Simulation summary

With r2SCAN meta-GGA, we obtain for YRu2GeC [Cmcm, no. 63] an elastic constant (C44) of 58.9 GPa, an elastic constant (C55) of 96.4 GPa and an elastic constant (C66) of 66.7 GPa.

Calculations on Ca8CuZn2 [C2/m, no. 12] with r2SCAN meta-GGA yield an elastic constant (C46) of 2.5 GPa.

Calculations on Ti2S3 [C2/m] with r2SCAN meta-GGA yield an elastic constant (C46) of 13.8 GPa.

Calculations on NiAu2F8 [P21/c, no. 14] with r²SCAN+U yield an elastic constant (C11) of 71.5 GPa, an elastic constant (C12) of 15.6 GPa, an elastic constant (C13) of 22.1 GPa, an elastic constant (C22) of 34.5 GPa, an elastic constant (C23) of 14.6 GPa and an elastic constant (C33) of 47.3 GPa.